## Ge_Se point defect in suspended monolayer InSe
dielectric-dependent range-separated hybrid r2SCAN results
remark: a charge is only barely stable
thermodynamically stable charge state with the Fermi level at mid-gap: 0.00 e
maximum stable defect charge q_max: 2 e
lowest stable charge state: -2 e

## W on S's site in free-standing monolayer WS2 (2H) under 2% biaxial compression
r2SCAN+rVV10 results
thermodynamically stable charge state with the Fermi level at mid-gap: 0.00 e

## selenium vacancy in free-standing single-layer 1T-ZrSe2
DFT-HSE06 results
thermodynamically stable charge state with the Fermi level at mid-gap: 2 e
maximum stable defect charge q_max: 2 e
lowest stable charge state: 0.00 e

## Se adatom on a freestanding GaSe monolayer
r2SCAN+rVV10 results
thermodynamically stable charge state with the Fermi level at mid-gap: 0.00 e

## adsorbed C atom (C_ad) on free-standing monolayer 1T-SnS2
DFT-HSE06 results
remark: a further charge may be stable
thermodynamically stable charge state with the Fermi level at mid-gap: 1 e
maximum stable defect charge q_max: 2 e
lowest stable charge state: 0.00 e

## C adatom on free-standing monolayer black phosphorus
DFT-HSE06 results
thermodynamically stable charge state with the Fermi level at mid-gap: 0.00 e
maximum stable defect charge q_max: 0.00 e
lowest stable charge state: -1 e

## an adatom of K on free-standing monolayer 2H-MoTe2
dielectric-dependent range-separated hybrid r2SCAN results
remark: a charge is only barely stable
thermodynamically stable charge state with the Fermi level at mid-gap: 1 e
maximum stable defect charge q_max: 1 e
lowest stable charge state: -1 e

## H adatom on a freestanding MoSi2N4 monolayer
dielectric-dependent range-separated hybrid r2SCAN results
thermodynamically stable charge state with the Fermi level at mid-gap: 1 e
maximum stable defect charge q_max: 1 e
lowest stable charge state: -1 e

## free-standing 2H-WSe2 monolayer with Hf at the Se site
dielectric-dependent range-separated hybrid r2SCAN results
thermodynamically stable charge state with the Fermi level at mid-gap: 0.00 e
maximum stable defect charge q_max: 1 e
lowest stable charge state: 0.00 e

## Ga-doped puckered GeS monolayer, Ga on the Ge sublattice, free-standing
dielectric-dependent range-separated hybrid r2SCAN results
thermodynamically stable charge state with the Fermi level at mid-gap: 0.00 e
maximum stable defect charge q_max: 1 e
lowest stable charge state: -1 e

## h-BN (monolayer, free-standing), defect: Be_B
dielectric-dependent range-separated hybrid r2SCAN results
thermodynamically stable charge state with the Fermi level at mid-gap: -1 e
maximum stable defect charge q_max: 1 e
lowest stable charge state: -1 e

## an adatom of Na on free-standing monolayer 1T-PtSe2
r2SCAN+rVV10 results
thermodynamically stable charge state with the Fermi level at mid-gap: 1 e

## free-standing 2H-MoS2 ML with Hf at one Mo site and an H atom adsorbed beside it
rev-vdW-DF2 results
thermodynamically stable charge state with the Fermi level at mid-gap: -1 e

## single O atom adsorbed on free-standing pentagonal PdSe2 monolayer
dielectric-dependent range-separated hybrid r2SCAN results
remark: a charge is only barely stable
thermodynamically stable charge state with the Fermi level at mid-gap: 0.00 e
maximum stable defect charge q_max: 0.00 e
lowest stable charge state: -1 e

## P on Se's site in free-standing monolayer 2H-MoSe2
DFT-HSE06 results
thermodynamically stable charge state with the Fermi level at mid-gap: -1 e
maximum stable defect charge q_max: 0.00 e
lowest stable charge state: -1 e

## Mo replacing one S atom in an isolated Janus MoSSe monolayer of 2H type
dielectric-dependent range-separated hybrid r2SCAN results
thermodynamically stable charge state with the Fermi level at mid-gap: 0.00 e
maximum stable defect charge q_max: 1 e
lowest stable charge state: -1 e